Computed values

| crystal | case | functional | remark | result |
|---|---|---|---|---|
| atomic oxygen adsorbate layer on the Sc/Si-terminated ScSi(010) slab (bulk cell with c < a < b) | periodic surface cell of 1.16 square nanometres | optB88-vdW//rev-vdW-DF2 | not checked against measurements; the program warned about an electronic state | mean formation energy per adsorbate at 0.9 per nm², against O2(g) -4.14 eV |
| I adatom overlayer on Si-terminated TiSi2(111) (C54 phase) | periodic surface cell of 1.36 square nanometres | RPBE//rev-vdW-DF2 | not checked against measurements; the surface itself rearranges | mean formation energy per adsorbate at 6.6 per nm², against I2(g) -0.67 eV; mean formation energy per adsorbate at 7.3 per nm², against I2(g) -0.58 eV |
| adlayer of atomic N on Al-terminated D023-ZrAl3(110) | periodic surface cell of 1.47 square nanometres | rev-vdW-DF2 | not checked against measurements | mean formation energy per adsorbate at 0.7 per nm², against N2(g) -1.40 eV; mean formation energy per adsorbate at 2.0 per nm², against N2(g) -1.34 eV |
| an adlayer of CHC on Si-terminated CoSi2(111) | 1.12 nm² cell | rev-vdW-DF2 | not checked against measurements; the surface itself rearranges; lies above a mixture of thinner and denser layers in rev-vdW-DF2 | ΔE_f per adsorbate at 10.8 nm^-2 vs. CH4(g) and H2(g), mean 3.84 eV |
| layer of adsorbed C2H5C5H4 on a Rh(211) slab | periodic surface cell of 1.78 square nanometres | RPBE//rev-vdW-DF2 | not checked against measurements | ΔE_f per adsorbate at 0.6 nm^-2 vs. CH4(g) and H2(g), mean 6.87 eV; ΔE_f per adsorbate at 1.1 nm^-2 vs. CH4(g) and H2(g), mean 6.91 eV; ΔE_f per adsorbate at 1.7 nm^-2 vs. CH4(g) and H2(g), mean 7.09 eV; ΔE_f per adsorbate at 2.2 nm^-2 vs. CH4(g) and H2(g), mean 7.16 eV; ΔE_f per adsorbate at 2.8 nm^-2 vs. CH4(g) and H2(g), mean 7.70 eV; ΔE_f per adsorbate at 3.4 nm^-2 vs. CH4(g) and H2(g), mean 8.19 eV |
| adlayer of TiCp on Al-terminated γ-TiAl(110) | periodic surface cell of 1.37 square nanometres | rev-vdW-DF2 | not checked against measurements | E_form per adsorbate (mean, 0.7 nm⁻², reference states Ti(s), CH4(g), H2(g)) 3.79 eV; E_form per adsorbate (mean, 2.2 nm⁻², reference states Ti(s), CH4(g), H2(g)) 3.75 eV; E_form per adsorbate (mean, 2.9 nm⁻², reference states Ti(s), CH4(g), H2(g)) 3.72 eV; E_form per adsorbate (mean, 3.7 nm⁻², reference states Ti(s), CH4(g), H2(g)) 4.12 eV; E_form per adsorbate (mean, 4.4 nm⁻², reference states Ti(s), CH4(g), H2(g)) 4.46 eV |
| an adlayer of CN on Mo(111) | 1.2 nm² cell | rev-vdW-DF2 | the surface itself rearranges; a forced packing, past saturation | ΔE_f per adsorbate at θ = 15.8 nm⁻² (ref. CH4(g), NH3(g), H2(g)) 2.02 eV; ΔE_f per adsorbate at θ = 17.5 nm⁻² (ref. CH4(g), NH3(g), H2(g)) 2.29 eV |
| adlayer of MoCp on Mo/Si-terminated tetragonal MoSi2(110) | periodic surface cell of 1.61 square nanometres | optB88-vdW//rev-vdW-DF2 | not checked against measurements; at best metastable in rev-vdW-DF2; a forced packing, past saturation | E_form per adsorbate (mean, 5.6 nm⁻², reference states Mo(s), CH4(g), H2(g)) 6.06 eV |
| atomic F adsorbed on Si-terminated PtSi(011) (axes b < a < c) | periodic surface cell of 1.58 square nanometres | r²SCAN+rVV10//rev-vdW-DF2 | not checked against measurements; the surface itself rearranges; may be far too high, as forms that rebuild the surface were set aside | mean formation energy per adsorbate at 6.3 per nm², against F2(g) -4.64 eV; mean formation energy per adsorbate at 10.1 per nm², against F2(g) -4.13 eV |
| atomic Mo adlayer on Si-terminated Mo5Si3(110) | periodic surface cell of 1.01 square nanometres | optB88-vdW//rev-vdW-DF2 | not checked against measurements; lies above a mixture of thinner and denser layers in rev-vdW-DF2 | ΔE_f per adsorbate at 4.0 nm^-2 vs. Mo(s), mean 1.06 eV; ΔE_f per adsorbate at 6.0 nm^-2 vs. Mo(s), mean 0.91 eV; ΔE_f per adsorbate at 8.0 nm^-2 vs. Mo(s), mean 0.86 eV; ΔE_f per adsorbate at 9.9 nm^-2 vs. Mo(s), mean 0.79 eV; ΔE_f per adsorbate at 11.9 nm^-2 vs. Mo(s), mean 0.66 eV |
| F/NiSi(111) adlayer system with atomic F on the mixed Ni/Si termination | periodic surface cell of 1.16 square nanometres | RPBE//rev-vdW-DF2 | not checked against measurements | mean formation energy per adsorbate at 0.9 per nm², against F2(g) -4.23 eV; mean formation energy per adsorbate at 2.6 per nm², against F2(g) -4.23 eV; mean formation energy per adsorbate at 5.2 per nm², against F2(g) -4.00 eV; mean formation energy per adsorbate at 7.8 per nm², against F2(g) -3.80 eV; mean formation energy per adsorbate at 10.4 per nm², against F2(g) -3.61 eV |
| Ir(111) slab with a CH2CHCH2 adsorbate layer | periodic surface cell of 1.03 square nanometres | r²SCAN+rVV10//rev-vdW-DF2 | lies above a mixture of thinner and denser layers in rev-vdW-DF2 | ΔE_f per adsorbate at 5.8 nm^-2 vs. CH4(g) and H2(g), mean 2.83 eV |
| F adatom layer on the (111) face of copper | periodic surface cell of 0.9 square nanometres | RPBE//rev-vdW-DF2 | - | mean formation energy per adsorbate at 1.1 per nm², against F2(g) -2.52 eV; mean formation energy per adsorbate at 4.4 per nm², against F2(g) -2.53 eV; mean formation energy per adsorbate at 6.7 per nm², against F2(g) -2.49 eV; mean formation energy per adsorbate at 8.9 per nm², against F2(g) -2.44 eV; mean formation energy per adsorbate at 11.1 per nm², against F2(g) -2.29 eV; mean formation energy per adsorbate at 13.3 per nm², against F2(g) -2.11 eV |
| adlayer of NH on the Si-terminated (111) surface of NiSi2 | periodic surface cell of 1.15 square nanometres | RPBE//rev-vdW-DF2 | not checked against measurements; the surface itself rearranges; lies above a mixture of thinner and denser layers in rev-vdW-DF2 | ΔE_f per adsorbate at 5.2 nm^-2 vs. NH3(g) and H2(g), mean 0.54 eV; ΔE_f per adsorbate at 7.8 nm^-2 vs. NH3(g) and H2(g), mean 0.52 eV |
| an adlayer of atomic Ni on Ni-terminated δ-Ni2Si(100) (axes b < a < c) | 1.05 nm² cell | rev-vdW-DF2 | not checked against measurements | ΔE_f per adsorbate at 1.0 nm^-2 vs. Ni(s), mean 0.06 eV; ΔE_f per adsorbate at 22.9 nm^-2 vs. Ni(s), mean 0.17 eV |
| an adlayer of atomic C on Al/Ir-terminated IrAl(110) | 1.02 nm² cell | RPBE//rev-vdW-DF2 | not checked against measurements; the surface itself rearranges; at best metastable in rev-vdW-DF2 | ΔE_f per adsorbate at 7.8 nm^-2 vs. CH4(g) and H2(g), mean 3.33 eV |